Simulation summary

Within rev-vdW-DF2, the reaction Ru(Me-amd)* + H* → Ru* + HMe-amd* on Ru(0001) (HMe-amd: N,N'-dimethylacetamidine, Me-amd: N,N'-dimethylacetamidinate) (remark: the saddle is only one stage's, and another may be higher; DFT didn't follow the whole path) is found to have a transition-state Ru–N bond length for the bond being broken of 3.19 Å, a length of the forming N-H bond in the transition state of 1.05 Å, a magnitude of the imaginary vibrational wavenumber at the saddle point, slab kept rigid of 43 1/cm, a Bader charge on the adsorbate in the transition state (net) of -0.11 e and a ZPE difference between transition state and initial state of 0.11 eV.